- tetragonal NaBiSn2O6 in P4mm: DFT-r2SCAN me* 0.30 mₑ
- monoclinic Ga2AlBN4 in Pm, biaxially strained by -3% in the (001) plane: DFT-PBEsol me* 0.36 mₑ
- monoclinic ordered Sc0.5In0.125Al0.25Ga0.125N in P2/m: DFT-PBEsol me* 0.26 mₑ
- trigonal Cs3BiSbBr9 in P3m1, under uniaxial strain of -2.4% in the [1-100] direction: DFT-PBE me* 0.43 mₑ
- cubic Ba2ZrSnO6 in Fm-3m, under uniaxial strain of +0.75% in the [111] direction: RPBE me* 0.45 mₑ
- trigonal SnPtS4 in P-3m1: r2SCAN+rVV10 me* 0.45 mₑ
- ScGe2SbTe5 in P3m1, +1.5% biaxial strain in the (0001) plane: DFT-r2SCAN me* 0.25 mₑ
- monoclinic ordered Y3In0.5Ga0.5N4 in C2/m, under uniaxial strain of +0.8% in the [010] direction: DFT (LDA) (remark: doubtful) me* 0.31 mₑ
- thortveitite-type indium germanate, under uniaxial strain of +2.4% in the [001] direction: DFT-r2SCAN me* 0.26 mₑ
- ScYN2 in C2: r2SCAN+D3(BJ) (remark: doubtful) me* 0.23 mₑ
- Sb2S3, sheet, +2% uniaxial strain in its plane, at right angles to a shortest lattice vector: DFT-PBEsol me* 0.21 mₑ
- tetragonal BeMg3O4 in I-42m: WC me* 0.34 mₑ
- monoclinic ordered Sn1.5Si1.5N4 in C2: DFT-PBEsol me* 0.25 mₑ
- monoclinic ordered ZnGe0.5Si0.5N2 in Pc, +3% (010) biaxial strain, out-of-plane dimension fixed: DFT-PBEsol me* 0.23 mₑ
- orthorhombic KMgHBr2 in Pmmm: DFT-PBE (remark: doubtful) me* 0.83 mₑ
- tetragonal Rb5PCl2 in P4/mmm: PBE+D3(BJ) me* 0.25 mₑ